DFT results

A nearest-neighbor H_i–Mg_Al pair in rhombohedral lanthanum aluminium oxide (in its lowest form at each charge) was studied in HSEsol (remark: rough, as the host's stress is far from linear; not checked against measurements), where its pressure coefficient of the transition level's height above the valence band (+1/0) equals -6 meV/GPa and its pressure coefficient of the transition level's depth below the conduction band (+1/0) equals -5 meV/GPa.
The Ga_Sb defect in zinc-blende gallium(III) antimonide (in its lowest form at each charge) was studied in HSE (remark: the spin is unsure; energies and stresses disagree on it; not checked against measurements), where its pressure coefficient of the transition level's height above the valence band (0/-1) equals -45 meV/GPa and its pressure coefficient of the transition level's depth below the conduction band (0/-1) equals 198 meV/GPa.
A nearest-neighbor Mg_Si–Mg_Si pair in alpha-quartz silicon(IV) oxide (P3_221, No. 154) (in its lowest form at each charge) was studied in HSE (remark: depends on the cell's size; not checked against measurements), where its pressure coefficient of the transition level's height above the valence band (-1/-2) equals -50 meV/GPa and its pressure coefficient of the transition level's depth below the conduction band (-1/-2) equals 155 meV/GPa.